Simulation summary

According to vdW-DF2, a sheet of ordered InSe0.75S0.25 [P2/m] (layer number N = 1) has a directional harmonic mean hole mass ⟨1/m_h*⟩⁻¹ of 3.147 m_0.
According to rVV10, a sheet of CaSn2Br6 [C2/m] (layer number N = 1) (remark: doubtful) has a directional harmonic mean hole mass ⟨1/m_h*⟩⁻¹ of 1.727 m_0.
At the PBEsol level, ordered Ga0.2Al0.8N [I-4] (remark: doubtful) shows a directional harmonic mean hole mass ⟨1/m_h*⟩⁻¹ of 0.613 m_0.
According to PBEsol, HfSnGeSiO8 [Imm2] has a directional harmonic mean hole mass ⟨1/m_h*⟩⁻¹ of 1.585 m_0, a Hill shear modulus of 101.2 GPa, a Young's modulus E in the Hill approximation of 262.6 GPa, a highest Gamma-point phonon wavenumber of the calculated cell of 851.6 cm-1, a Poisson's ratio (Hill) of 0.298 and a polycrystalline P-wave velocity of 7.123 km s⁻¹.
At the LDA level, ScAsO3 [R3m] shows a directional harmonic mean hole mass ⟨1/m_h*⟩⁻¹ of 1.711 m_0, a Hill shear modulus of 33.80 GPa, a Young's modulus E in the Hill approximation of 91.11 GPa, an elastic stiffness c11 of 196.0 GPa, an elastic stiffness c12 of 115.9 GPa and an elastic stiffness c13 of 62.07 GPa.
According to r2SCAN, Ba4Ca3MgGe4 [Pm] has a directional harmonic mean hole mass ⟨1/m_h*⟩⁻¹ of 1.528 m_0 and an enthalpy of mixing ΔH_mix from the Pnma end members BaCaGe and BaMgGe of 6.883 meV atom⁻¹.
According to PBEsol, Rb2ScSbTe4 [P2/m] (remark: doubtful) has a directional harmonic mean hole mass ⟨1/m_h*⟩⁻¹ of 0.502 m_0.
At the r2SCAN+rVV10 level, Ra4Mg4Sb3PH4 [P3m1] (remark: doubtful) shows a directional harmonic mean hole mass ⟨1/m_h*⟩⁻¹ of 0.519 m_0.
According to r2SCAN+D3(BJ)-ATM, a sheet of HfSn4S9Se [Cm] (1 layer) has a directional harmonic mean hole mass ⟨1/m_h*⟩⁻¹ of 0.314 m_0.
According to PBEsol, CsNa2TaSe2S2 [Fmm2] has a directional harmonic mean hole mass ⟨1/m_h*⟩⁻¹ of 1.092 m_0, a highest Gamma-point phonon wavenumber of the calculated cell of 421.2 cm-1 and an enthalpy of mixing ΔH_mix from the I-42m end members CsNa2TaS4 and CsNa2TaSe4 of -4.343 meV atom⁻¹.
According to r2SCAN, KRb3Na2Ir2Br12 [Cm] (remark: doubtful) has a directional harmonic mean hole mass ⟨1/m_h*⟩⁻¹ of 2.597 m_0.
At the PBEsol level, ordered K0.25Na1.75O [P3m1] (remark: doubtful) shows a directional harmonic mean hole mass ⟨1/m_h*⟩⁻¹ of 1.151 m_0.
At the rev-vdW-DF2 level, Se5S3 [P1] (remark: doubtful: the gap is so narrow that the bands may be inverted) shows a directional harmonic mean hole mass ⟨1/m_h*⟩⁻¹ of 0.275 m_0.
According to MVS, Bi3AsTe3 [P21/m] has a directional harmonic mean hole mass ⟨1/m_h*⟩⁻¹ of 0.727 m_0.
At the r2SCAN level, La4Ti2N4TeS3 [Amm2] shows a directional harmonic mean hole mass ⟨1/m_h*⟩⁻¹ of 0.464 m_0 and an enthalpy of mixing ΔH_mix from the I4/mmm end members La2TiN2S2 and La2TiN2Te2 of 32.34 meV atom⁻¹.
According to LDA, a sheet of SrI2 [R-3m] (layer number N = 1) has a directional harmonic mean hole mass ⟨1/m_h*⟩⁻¹ of 0.613 m_0.
According to LDA, Ga4TeSeS2 [Pm] has a directional harmonic mean hole mass ⟨1/m_h*⟩⁻¹ of 0.367 m_0.
At the HSE06 level, KTaO3 [Amm2] (remark: doubtful) shows a directional harmonic mean hole mass ⟨1/m_h*⟩⁻¹ of 1.401 m_0.
According to OFR2, Cs2ZnSnTe4 [I-42m] has a directional harmonic mean hole mass ⟨1/m_h*⟩⁻¹ of 0.591 m_0.
At the GLLB-SC level, MgGePAs [I212121] shows a directional harmonic mean hole mass ⟨1/m_h*⟩⁻¹ of 0.291 m_0.
According to PBEsol, Pb2CdSSe2 [Imm2] (remark: doubtful: the gap is so narrow that the bands may be inverted) has a directional harmonic mean hole mass ⟨1/m_h*⟩⁻¹ of 0.239 m_0.
According to r2SCAN+D3(BJ), a sheet of In2S2Se [R-3m] (layer number N = 1) has a directional harmonic mean hole mass ⟨1/m_h*⟩⁻¹ of 0.522 m_0.
At the PBEsol level, InGaAl3P5 [R3m] shows a directional harmonic mean hole mass ⟨1/m_h*⟩⁻¹ of 0.327 m_0.
According to r2SCAN, AlVO4 [Cmcm] has a directional harmonic mean hole mass ⟨1/m_h*⟩⁻¹ of 1.935 m_0.